Simulation summary

Compound & Space group & Method & Elastic constant (C11) [GPa] & Elastic constant (C12) [GPa] & Elastic constant (C13) [GPa] & Elastic constant (C33) [GPa] & Elastic constant (C44) [GPa] \\
\hline
V₃ZnC₂ & P6₃/mmc & r²SCAN & 416 & 92.2 & 114 & 297 & 128 \\